compound	system	functional	remark	core-level Ru 3d5/2 binding-energy shift (relative to the substrate's own line) [eV]	initial-state part of the Ru 3d5/2 shift (relative to the substrate's own line) [eV]	final-state (screening) part of the Ru 3d5/2 shift (relative to the substrate's own line) [eV]
RuAl(110) (clean surface)	surface Ru atom (bonded to 6 Al and 4 Ru, and to C and S of the adsorbate; level with the adsorbate-free surface's top heavy atom) beside intact adsorbed COS, coverage 1.00 per nm²	r2SCAN ΔSCF on r2SCAN+rVV10 geometries	its lab check passed, but had no case like this; at best metastable, as a reacted form is lower	0.27	0.30	-0.03